Computed values

Q: What does r2SCAN give for a Ga atom (bonded to 5 O; to 4 O without the defect; 3.33 Å from the defect) at an O vacancy (charge +2; the missing O was bonded to 1 Ga and 2 Zn; nearest metals Zn at 2.2 Å, Zn at 2.4 Å, Ga at 2.5 Å, Ga at 2.7 Å and Ga at 2.7 Å) in a-InGaZnO4 (cooling rate 270 K/ps) (remark: such values missed their lab check; a learned potential made the glass; includes a lasting rearrangement of the glass)?
A: The NQCC C_Q for Ga-71 is 27.7 MHz and the quadrupole asymmetry parameter η is 0.77.